Calculated properties

formula  symmetry  case  functional  remark  result
10H-ZnS  P6_3mc, No. 186  +3% uniaxial strain along [11-20]  PBEsol  -  energy relative to the unstrained cell 4.597 meV/atom; uniaxial stress, positive in tension 2.714 GPa
gallium aluminum nitride GaAlN2  P4/mmm, No. 123  +0.8% biaxial strain in the (001) plane  LDA  -  energy relative to the unstrained cell 1.540 meV/atom; mean in-plane stress, positive in tension 3.490 GPa
BN  P-6m2, No. 187  +3% biaxial strain in the (0001) plane  r2SCAN+rVV10  -  energy relative to the unstrained cell 51.31 meV/atom; mean in-plane stress, positive in tension 29.66 GPa
indium aluminum gallium nitride In2AlGaN4  P3m1, No. 156  -1.6% uniaxial strain along [11-20]  SevenNet-l3i5 (machine-learned potential)  -  energy relative to the unstrained cell 2.015 meV/atom; uniaxial stress, positive in tension -2.982 GPa
Ge3Si  R3m, No. 160  -1% biaxial strain in the (10-10) plane  PET-OMAD-S (machine-learned potential)  -  energy relative to the unstrained cell 2.012 meV/atom; mean in-plane stress, positive in tension -1.492 GPa
GaAlB2N4  P3m1, No. 156  +1.5% biaxial strain in the (0001) plane  MACE-MPA-0 (machine-learned potential)  -  energy relative to the unstrained cell 6.161 meV/atom; mean in-plane stress, positive in tension 7.651 GPa
platinum chromium oxide PtCrO2  C2/m, No. 12  +1.5% uniaxial strain along [001]  SevenNet-l3i5 (machine-learned potential)  doubtful  energy relative to the unstrained cell 1.953 meV/atom; uniaxial stress, positive in tension 3.824 GPa
In3P2As  P3m1, No. 156  -2% biaxial strain in the (0001) plane  SevenNet-0 (machine-learned potential)  -  energy relative to the unstrained cell 7.465 meV/atom; mean in-plane stress, positive in tension -2.196 GPa
lanthanum yttrium lutetium oxide La2YLuO6  P3m1, No. 156  -1.5% biaxial strain in the (0001) plane  MACE-MPA-0 (machine-learned potential)  -  energy relative to the unstrained cell 5.115 meV/atom; mean in-plane stress, positive in tension -3.744 GPa
Zn6SeS2Te3  P31m, No. 157  -1.6% biaxial strain in the (0001) plane  Stillinger-Weber (force field)  -  energy relative to the unstrained cell 8.326 meV/atom; mean in-plane stress, positive in tension -3.466 GPa
platinum sulfide PtS2  -  isolated sheet, +2.4% biaxial strain in its plane  rSCAN  -  energy relative to the unstrained cell 14.49 meV/atom; mean in-plane stress, positive in tension 2.685 N/m
In2AsSb  R3m, No. 160  +1% uniaxial strain along [1-100]  PBE  -  energy relative to the unstrained cell 0.450 meV/atom; uniaxial stress, positive in tension 0.476 GPa